DFT results

Calculations on amorphous Fe77Si7B16 with r2SCAN (remark: a learned potential made the glass) yield a harmonic lattice specific heat C_V at 100 K of 0.235 kJ/(kg K), a harmonic lattice specific heat C_V at 150 K of 0.337 kJ/(kg K), a harmonic lattice specific heat C_V at 200 K of 0.398 kJ/(kg K), a harmonic lattice specific heat C_V at 250 K of 0.436 kJ/(kg K), a harmonic lattice specific heat C_V at room temperature of 0.461 kJ/(kg K) and a harmonic lattice specific heat C_V at 400 K of 0.489 kJ/(kg K).
Calculations on amorphous Ga23Te7Se70 with r2SCAN+rVV10 (remark: a learned potential made the glass) yield a harmonic lattice specific heat C_V at 100 K of 0.218 kJ/(kg K), a harmonic lattice specific heat C_V at 150 K of 0.259 kJ/(kg K), a harmonic lattice specific heat C_V at 200 K of 0.279 kJ/(kg K), a harmonic lattice specific heat C_V at 250 K of 0.290 kJ/(kg K), a harmonic lattice specific heat C_V at room temperature of 0.296 kJ/(kg K) and a harmonic lattice specific heat C_V at 400 K of 0.302 kJ/(kg K).
Calculations on amorphous 66.7SiO2·33.3Ta2O5 with r2SCAN+rVV10 (remark: a learned potential made the glass) yield a harmonic lattice specific heat C_V at 500 K of 0.479 kJ/(kg K) and a harmonic lattice specific heat C_V at 600 K of 0.504 kJ/(kg K).
With r2SCAN+rVV10, we obtain for amorphous Sb14Te86 (remark: a learned potential made the glass) a harmonic lattice specific heat C_V at 100 K of 0.169 kJ/(kg K), a harmonic lattice specific heat C_V at 150 K of 0.183 kJ/(kg K), a harmonic lattice specific heat C_V at 200 K of 0.189 kJ/(kg K), a harmonic lattice specific heat C_V at 250 K of 0.191 kJ/(kg K), a harmonic lattice specific heat C_V at room temperature of 0.193 kJ/(kg K) and a harmonic lattice specific heat C_V at 400 K of 0.194 kJ/(kg K).
Calculations on amorphous In41Sn36Al23 oxide with r2SCAN+rVV10 (remark: a learned potential made the glass) yield a harmonic lattice specific heat C_V at 100 K of 0.166 kJ/(kg K), a harmonic lattice specific heat C_V at 150 K of 0.250 kJ/(kg K), a harmonic lattice specific heat C_V at 200 K of 0.317 kJ/(kg K), a harmonic lattice specific heat C_V at 250 K of 0.368 kJ/(kg K), a harmonic lattice specific heat C_V at room temperature of 0.406 kJ/(kg K) and a harmonic lattice specific heat C_V at 400 K of 0.455 kJ/(kg K).
With r2SCAN+rVV10, we obtain for amorphous Zr78Ta22 oxide (remark: a learned potential made the glass) a harmonic lattice specific heat C_V at 500 K of 0.478 kJ/(kg K) and a harmonic lattice specific heat C_V at 600 K of 0.495 kJ/(kg K).
With r2SCAN+rVV10, we obtain for amorphous Si0.79Al0.21O0.74N0.77 (remark: a learned potential made the glass) a harmonic lattice specific heat C_V at 500 K of 0.970 kJ/(kg K) and a harmonic lattice specific heat C_V at 600 K of 1.04 kJ/(kg K).
With r2SCAN+rVV10, we obtain for amorphous 51.5Al2O3·48.5BaO (remark: a learned potential made the glass) a harmonic lattice specific heat C_V at 100 K of 0.210 kJ/(kg K), a harmonic lattice specific heat C_V at 150 K of 0.305 kJ/(kg K), a harmonic lattice specific heat C_V at 200 K of 0.382 kJ/(kg K), a harmonic lattice specific heat C_V at 250 K of 0.444 kJ/(kg K), a harmonic lattice specific heat C_V at room temperature of 0.493 kJ/(kg K) and a harmonic lattice specific heat C_V at 400 K of 0.560 kJ/(kg K).